a 5-atom Al cluster on bare θ-TaN(0001), ending in Ta, lowest flat-lying form by DFT (PBEsol) => shortest Al-Al internuclear distance in the cluster 2.63 angstrom, shortest distance to a surface Ta atom 2.69 angstrom, cluster net charge from Bader analysis 0.11 e, Hirshfeld-partitioned net spin moment on the supported cluster 0.0 μ_B, E_adh (vs. isolated cluster at its as-adsorbed geometry, positive if bound) 13.73 eV
Al_4 on α-cristobalite SiO2(101) with 4.9 F/nm², most stable isomer lying flat on the surface by r2SCAN+rVV10 => shortest Al-Al internuclear distance in the cluster 2.53 angstrom, shortest distance to a surface F atom 3.34 angstrom, cluster net charge from Bader analysis 0.12 e, Hirshfeld-partitioned net spin moment on the supported cluster 0.0 μ_B, E_adh (vs. isolated cluster at its as-adsorbed geometry, positive if bound) 0.35 eV
Al_2 supported on bare W2N(001) with the tetragonal β-Mo2N structure, most stable isomer lying flat on the surface by DFT (PBEsol) (remark: the surface is metastable, as it has a lower form) => shortest Al-Al internuclear distance in the cluster 2.89 angstrom, shortest distance to a surface N atom 1.95 angstrom, cluster net charge from Bader analysis 1.41 e, Hirshfeld-partitioned net spin moment on the supported cluster 0.0 μ_B, E_adh (vs. isolated cluster at its as-adsorbed geometry, positive if bound) 7.05 eV
a 4-atom Al cluster on monolayer 1T-PtSe2, lowest heaped or upright form by r2SCAN+rVV10 => shortest Al-Al internuclear distance in the cluster 2.67 angstrom, shortest distance to a surface Se atom 2.50 angstrom, cluster net charge from Bader analysis 3.77 e, Hirshfeld-partitioned net spin moment on the supported cluster 0.0 μ_B, E_adh (vs. isolated cluster at its as-adsorbed geometry, positive if bound) 4.10 eV
3-atom Al cluster on CH3-terminated Si(111), with one CH3 per top-layer Si atom, most stable structure that is 3D or stands on the surface by r2SCAN+rVV10 => shortest Al-Al internuclear distance in the cluster 2.50 angstrom, shortest distance to a surface H atom 3.06 angstrom, cluster net charge from Bader analysis 0.04 e, Hirshfeld-partitioned net spin moment on the supported cluster 0.9 μ_B, E_adh (vs. isolated cluster at its as-adsorbed geometry, positive if bound) 0.28 eV
5-atom aluminum nucleus on the surface of monolayer WS2, most stable isomer lying flat on the surface by r2SCAN+rVV10 => shortest Al-Al internuclear distance in the cluster 2.60 angstrom, shortest distance to a surface S atom 2.41 angstrom, cluster net charge from Bader analysis 1.41 e, Hirshfeld-partitioned net spin moment on the supported cluster 0.4 μ_B, E_adh (vs. isolated cluster at its as-adsorbed geometry, positive if bound) 1.55 eV
5-atom Al nucleus on a Pt(111) substrate, most stable structure that is 3D or stands on the surface by r2SCAN+rVV10 (remark: the program warned about an electronic state) => shortest Al-Al internuclear distance in the cluster 2.60 angstrom, shortest distance to a surface Pt atom 2.38 angstrom, cluster net charge from Bader analysis 5.43 e, Hirshfeld-partitioned net spin moment on the supported cluster 0.4 μ_B, E_adh (vs. isolated cluster at its as-adsorbed geometry, positive if bound) 16.11 eV
Al_3 cluster on uncovered β-Mo2N(001), most stable isomer lying flat on the surface by DFT (PBEsol) => shortest Al-Al internuclear distance in the cluster 2.89 angstrom, shortest distance to a surface N atom 1.93 angstrom, cluster net charge from Bader analysis 1.81 e, Hirshfeld-partitioned net spin moment on the supported cluster 0.0 μ_B, E_adh (vs. isolated cluster at its as-adsorbed geometry, positive if bound) 9.20 eV
Al6 cluster on Al(111), most stable isomer lying flat on the surface by r2SCAN+rVV10 => shortest Al-Al internuclear distance in the cluster 2.68 angstrom, shortest distance to a surface Al atom 2.72 angstrom, Hirshfeld-partitioned net spin moment on the supported cluster 0.0 μ_B, E_adh (vs. isolated cluster at its as-adsorbed geometry, positive if bound) 9.35 eV
cluster of 5 Al atoms on graphene, most stable structure that is 3D or stands on the surface by r2SCAN+rVV10 => shortest Al-Al internuclear distance in the cluster 2.40 angstrom, shortest distance to a surface C atom 2.24 angstrom, cluster net charge from Bader analysis 0.75 e, Hirshfeld-partitioned net spin moment on the supported cluster 0.1 μ_B, E_adh (vs. isolated cluster at its as-adsorbed geometry, positive if bound) 0.80 eV
2-atom Al nucleus on an Ag(111) substrate, most stable isomer lying flat on the surface by r2SCAN+rVV10 => shortest Al-Al internuclear distance in the cluster 2.64 angstrom, shortest distance to a surface Ag atom 2.60 angstrom, cluster net charge from Bader analysis 1.27 e, Hirshfeld-partitioned net spin moment on the supported cluster 0.0 μ_B, E_adh (vs. isolated cluster at its as-adsorbed geometry, positive if bound) 4.31 eV
clean α-Al2O3(0001) surface with an adsorbed Al_2 cluster, most stable structure that is 3D or stands on the surface by r2SCAN+rVV10 => shortest Al-Al internuclear distance in the cluster 2.60 angstrom, shortest distance to a surface O atom 1.86 angstrom, cluster net charge from Bader analysis 1.22 e, Hirshfeld-partitioned net spin moment on the supported cluster 0.0 μ_B, E_adh (vs. isolated cluster at its as-adsorbed geometry, positive if bound) 3.89 eV
Al_6 cluster on the bare TiN(111) surface with Ti as the outermost layer, most stable isomer lying flat on the surface by DFT (PBEsol) (remark: the slab's magnetism may be an artefact) => shortest Al-Al internuclear distance in the cluster 2.68 angstrom, shortest distance to a surface Ti atom 2.67 angstrom, cluster net charge from Bader analysis -2.34 e, Hirshfeld-partitioned net spin moment on the supported cluster 0.0 μ_B, E_adh (vs. isolated cluster at its as-adsorbed geometry, positive if bound) 15.35 eV
Al_2/Ge(100)-p(2×2), clean, asymmetric dimers, most stable isomer lying flat on the surface by r2SCAN+rVV10 (remark: may include a change of the surface itself) => shortest Al-Al internuclear distance in the cluster 2.67 angstrom, shortest distance to a surface Ge atom 2.50 angstrom, cluster net charge from Bader analysis 2.15 e, Hirshfeld-partitioned net spin moment on the supported cluster 0.0 μ_B, E_adh (vs. isolated cluster at its as-adsorbed geometry, positive if bound) 5.64 eV
6-atom Al cluster on Ru(0001), with a full layer of H in fcc hollows, most stable isomer lying flat on the surface by r2SCAN+rVV10 => shortest Al-Al internuclear distance in the cluster 2.63 angstrom, shortest distance to a surface H atom 2.00 angstrom, Hirshfeld-partitioned net spin moment on the supported cluster 0.0 μ_B, E_adh (vs. isolated cluster at its as-adsorbed geometry, positive if bound) 10.27 eV
Al_3 on monolayer h-BN, most stable isomer lying flat on the surface by r2SCAN+rVV10 => shortest Al-Al internuclear distance in the cluster 2.50 angstrom, shortest distance to a surface N atom 3.82 angstrom, cluster net charge from Bader analysis 0.08 e, Hirshfeld-partitioned net spin moment on the supported cluster 0.9 μ_B, E_adh (vs. isolated cluster at its as-adsorbed geometry, positive if bound) 0.33 eV